crystal & symmetry & system & theory & remark & isotropic ¹³C hyperfine coupling constant [MHz] & ¹³C anisotropic hyperfine parameter b (A∥ = a + 2b) [MHz] \\
\hline
4H-SiC & P63mc & Cl on C's site next to N on C's site, 4H polytype, charge -1, spin 1/2, on the hexagonal site of C and the hexagonal site of C, about C1 symmetry, nucleus: C with 4 Si at 1.88 to 1.89 Å, 4.42 Å from the atom with the most spin & r2SCAN on HSE06 geometries & in a test radical the isotropic part was over 25% off the all-electron value & 24.0 & 1.45 \\